Calculated properties

diamond cubic Si (Fd-3m), Al on Si's site next to interstitial Co, in its lowest form at each charge; DFT-r2SCAN; V<sub>rel</sub> (q = 0) 6.4 Å^3; dE_f/dε for biaxial strain in the (001) plane, tension positive, q = 0 -49 meV/%; strain derivative of the defect formation energy for uniaxial stress along [110] (tensile strain positive), charge state 0, minimum over defect orientations -33 meV/%; dE_f/dε for uniaxial stress ∥ [110] (ε > 0 in tension, q = 0, max. over orientations) -13 meV/%